* tetragonal AlFeCo₂ (P4/mmm): PBEsol magnetization M 1.27 μ_B/atom [experimental value: AlFeCo2 (L2_1, Fm-3m): saturation moment per atom 1.23 μB]
* As, freestanding sheet: HSE06 CBM depth below vacuum 3.53 eV
* (101)-oriented CuAl2-type In₂Ag surface, film thickness 13.4 Å: PBE mean distance to the closest neighbouring atom 2.923 Å, film thickness t from the outermost nuclear positions 11.97 Å, minimum nearest-neighbour distance 2.840 Å
* orthorhombic ordered Cd₀.₅Zn₀.₅Te (Pmn2₁): PET-MAD-S 1.6+D3(BJ) (machine-learned potential) average volume per atom 31.1 A^3/atom
* monoclinic ordered Hf₀.₅Zr₀.₅Au₂ (C2/m): PBE DOS within ~0.2 eV of EF 0.504 states/eV per atom
* (100)-oriented orthorhombic SnCu₂Ag surface (Pmn2₁), film thickness 4.4 Å: PBE DOS within ~0.2 eV of EF 0.418 states/eV per atom
* (11-20)-oriented hexagonal NiCe₂Si₃ surface (P-6m2), film thickness 8.1 Å: r²SCAN calculated energy gap 0.00 eV
* GaAl2AsSb2 (P3m1), (11-20) surface, 8.6 Å film: LAK (remark: doubtful: it includes the strain energy of another functional's geometry) surface energy γ 0.61 J/m2